vdW-DF2 predicts that As substituting for S (site 2 of 3) in Hf3Ta2S3Se7 [P3m1] (1 in 9) (remark: doubtful: it includes the strain energy of another functional's geometry) has a ΔE$_{sub}$ of 2.70 eV.
r²SCAN+D3(BJ)-ATM predicts that Ga replacing Ge (Ga$_{Ge}$) (site 3 of 5) in ordered Sn$_{0.375}$Ge$_{0.3125}$Si$_{0.3125}$ [#156] (on 1 of 15 sublattice sites) has a ΔE$_{sub}$ of 0.10 eV.